Computed values

orthorhombic ordered Sn₀.₅Ge₀.₂₅Si₀.₂₅ [Pmm2], -2.25% [100] uniaxial strain by PBE → strain energy per atom 3.843 meV atom⁻¹, uniaxial normal stress (compression negative) -1.762 GPa
orthorhombic ordered Ta₀.₂₅Nb₀.₇₅P [Imm2] by LDA → density of states within about 0.2 eV of the Fermi energy 0.237 states/eV per atom
hexagonal WCrSe₄ [P-6m2] by rev-vdW-DF2 → formation energy per atom -0.51 eV per atom
tetragonal Pb₂TiTaO₆ [P4/mmm], +1% [100] uniaxial strain by LDA → calculated energy band gap 0.00 eV
orthorhombic GaB₃N₃As [Pmm2] by PBE+D3(BJ) → formation energy per atom 0.08 eV per atom
KMgYN2 [P-4m2], at 4 GPa by MACE-MPA-0 (machine-learned potential) → volume 19.6 Å3/atom
orthorhombic WNb₂ReS₈ [Pmm2], ε_biax = -1% in the (001) plane by r²SCAN+D3(BJ) → longest W–X distance (X = first-shell neighbor) 2.406 Å, strain component in the direction normal to (001) 0.293 %
trigonal ordered Hg₀.₅Cd₀.₅S [P3m1] by PBEsol → elastic stiffness c33 93.69 GPa, elastic stiffness c44 13.90 GPa